First-principles data

crystal, space group, method, remark, average electron effective mass [m0]
BeZn2Hg2Te5, P1, DFT-r2SCAN, -, 0.09
trigonal F₂O₆P₂Zr, "P3̄m1, trigonal", rev-vdW-DF2, doubtful, 1.07
orthorhombic gallium niobate, "Pnc2, orthorhombic", DFT-r2SCAN, doubtful, 2.31
monoclinic CaGe₂S₈Sr₃, "C2, monoclinic", DFT (LDA), -, 0.59
cubic CaGaHfIr, "F4̄3m, cubic", DFT-HSE06, doubtful, 0.73
trigonal HgMgTe₂, "P3m1, trigonal", SCAN, doubtful: the gap is so narrow that the bands may be inverted, 0.04
InAg3Ga4S8, P4/m, DFT-r2SCAN, -, 0.54
MgZn4Se4Te, Cm, mBEEF, -, 0.15
triclinic HfS₁₂Sn₂Ti₂Zr, "P1, triclinic", rev-vdW-DF2, -, 0.70
orthorhombic N₂OTaY, "Pmc2₁, orthorhombic", DFT-HSE06, doubtful, 1.01
AgSbS2, Pnma, optPBE-vdW, -, 0.37
monoclinic As₄Br₄S₃Se, "Cm, monoclinic", r²SCAN+D3(BJ), -, 0.44